Calculated properties

Formula, Space group, System, Method, "Refractive index at 589 nm, if that lies below the direct gap, on HSE06's bands", "Birefringence at 589 nm, if that lies below the direct gap, on HSE06's bands"
ThLuCaB₃N₆, P1̄, wavelength: 589, "HSE06 with independent particles, at 589 nm", 2.34, 0.137